DFT results

With mBEEF, we obtain for Sr2ZnPAs (space group Cmc21) a mh* (harmonic average over directions) of 0.386 m_e.

Calculations on Ba2SrCdTe4 (space group Imma) (Imma configuration, 62% heteroatomic pairs) with DFT (LDA) yield a mh* (harmonic average over directions) of 0.291 m_e.

With DFT (LDA), we obtain for C16H6S6 (space group C2/c) (under an applied pressure of 3 GPa) a mh* (harmonic average over directions) of 0.960 m_e.

With r²SCAN+D4, we obtain for C3H12GaN (space group R3m) (under an applied pressure of 8 GPa) (remark: doubtful) a mh* (harmonic average over directions) of 0.996 m_e.